Task: estimate the N12 result for orthorhombic GeSi2 (Pmna).
Answer: calculated band gap 0.47 eV

Task: estimate the DFT-LDA result for monoclinic LuSbI6 (C2).
Answer: hole mass (harmonic mean over directions) 1.071 m_e

Q: What does mBEEF give for monoclinic CdHgSe2 (Cm) (remark: doubtful: it includes the strain energy of another functional's geometry)?
A: The formation energy is -0.44 eV per atom.

Q: What does r²SCAN+D3(BJ)-ATM give for a vanadium atom occupying a Hf lattice site in rhombohedral CaLa2HfO6 (R3) (1 in every 4 substituted)?
A: The substitution energy is 3.54 eV.

Q: What does DFT-LDA give for the (111) face of cubic Fe3Sn (Pm-3m) (6.5 Å slab)?
A: The work function is 4.63 eV.

Q: What does HSE06 hybrid DFT give for tetragonal Sr2AuCu3Sn4 (P-4m2)?
A: The density of states within about 0.4 eV of the Fermi level is 0.363 states/eV per atom.

Q: What does DFT (PBEsol) give for O_C (site 2 of 4) in monoclinic NbTi5C6 (P2/m) (1 in every 24 substituted)?
A: The density of states within about 0.4 eV of the Fermi level is 0.243 states/eV per atom.

Q: What does r²SCAN+rVV10 give for MgTiZn2 (P4/mmm)?
A: The density of states within about 0.4 eV of the Fermi level is 0.521 states/eV per atom.

Task: estimate the DFT (PBEsol) result for Ga2AlNAs2 (Cm).
Answer: volume 18.1 Å³ per atom

Task: estimate the SCAN result for tetragonal MgZnS2 (I-42d).
Answer: calculated widest gap near the Fermi level 3.356 eV and calculated gap between filled and empty levels 3.356 eV

Task: estimate the HSE06 hybrid DFT result for As_Mn⁰ (site 1 of 2) in triclinic LiMnAsO5 (P-1) (simulation box of 32 atoms).
Answer: calculated widest gap near the Fermi level 1.045 eV, calculated gap between filled and empty levels 0.604 eV, net spin moment of the cell 4 μB and largest spin moment on one atom 3.330 μB

Q: What does HSE06 hybrid DFT give for a (001) film of ZnWO4 (about 8 Å thick ({101} on the underlying tetragonal axes), with Se for the outermost O)?
A: The electron affinity is 5.60 eV.